First-principles data

CsGaHP3O10 (C2) by r2SCAN meta-GGA (remark: signs depend on the cell's orientation) => second-order nonlinear coefficient d22 0.34 pm/V, second-order nonlinear coefficient d23 0.30 pm/V, second-order nonlinear coefficient d14 -0.26 pm/V, second-order nonlinear coefficient d16 -0.13 pm/V
ZnAlON (Pca21) by r2SCAN meta-GGA (remark: signs depend on the cell's orientation) => second-order nonlinear coefficient d33 -4.53 pm/V, second-order nonlinear coefficient d31 -0.42 pm/V, second-order nonlinear coefficient d32 0.13 pm/V
BaV2F12 (C2) by r2SCAN meta-GGA (remark: signs depend on the cell's orientation) => second-order nonlinear coefficient d22 0.75 pm/V, second-order nonlinear coefficient d14 -0.48 pm/V, second-order nonlinear coefficient d16 -0.35 pm/V, second-order nonlinear coefficient d23 -0.02 pm/V
ZnBeTe2 (Pna21) by r2SCAN meta-GGA (remark: signs depend on the cell's orientation) => second-order nonlinear coefficient d33 -34.5 pm/V, second-order nonlinear coefficient d32 11.5 pm/V, second-order nonlinear coefficient d31 10.4 pm/V
AgAl5S8 (F-43m) by r2SCAN meta-GGA (remark: signs depend on the cell's orientation) => second-order nonlinear coefficient d14 3.91 pm/V
ordered ZnSe0.875S0.125 (F-43m) by r2SCAN meta-GGA (remark: signs depend on the cell's orientation) => second-order nonlinear coefficient d14 -20.9 pm/V
ScWN3 (R3c) by r2SCAN meta-GGA (remark: signs depend on the cell's orientation) => second-order nonlinear coefficient d33 -95.7 pm/V, second-order nonlinear coefficient d22 19.2 pm/V, second-order nonlinear coefficient d31 -10.5 pm/V
Cd2SnGeP4 (I-4) by r2SCAN meta-GGA (remark: signs depend on the cell's orientation) => second-order nonlinear coefficient d14 129 pm/V, second-order nonlinear coefficient d31 -16.3 pm/V
palladium tetrafluoride (Fdd2) by r2SCAN meta-GGA (remark: signs depend on the cell's orientation) => second-order nonlinear coefficient d31 -24.5 pm/V, second-order nonlinear coefficient d32 -18.3 pm/V, second-order nonlinear coefficient d33 0.89 pm/V
ZnGaAsS (R3m) by r2SCAN meta-GGA (remark: signs depend on the cell's orientation) => second-order nonlinear coefficient d33 -40.9 pm/V, second-order nonlinear coefficient d22 27.0 pm/V, second-order nonlinear coefficient d31 14.3 pm/V
gamma-manganese tetraphosphide by r2SCAN meta-GGA (remark: signs depend on the cell's orientation) => second-order nonlinear coefficient d33 95.6 pm/V, second-order nonlinear coefficient d13 57.3 pm/V, second-order nonlinear coefficient d11 35.9 pm/V, second-order nonlinear coefficient d32 18.0 pm/V, second-order nonlinear coefficient d12 6.67 pm/V, second-order nonlinear coefficient d31 0.32 pm/V
InGa2F9 (P321) by r2SCAN meta-GGA (remark: signs depend on the cell's orientation) => second-order nonlinear coefficient d11 0.17 pm/V